{"formula": "monoclinic B3 I2 N3", "sg": "Cm", "xc": "r2SCAN+rVV10", "magnetic moment per atom [Bohr magnetons per atom]": 0.00}
{"formula": "monoclinic Ni1 O6 V2", "sg": "P21/c", "xc": "r2SCAN+U", "remark": "the magnetic order is undecided", "magnetic moment per atom [Bohr magnetons per atom]": 0.22}
{"formula": "hexagonal C1 Cr6 Ga3 N2", "sg": "P6322", "xc": "r2SCAN", "remark": "the magnetic order is undecided", "magnetic moment per atom [Bohr magnetons per atom]": 0.00}
{"formula": "tetragonal Cl4 F5 Rb1", "sg": "I4/m", "xc": "r2SCAN", "magnetic moment per atom [Bohr magnetons per atom]": 0.00}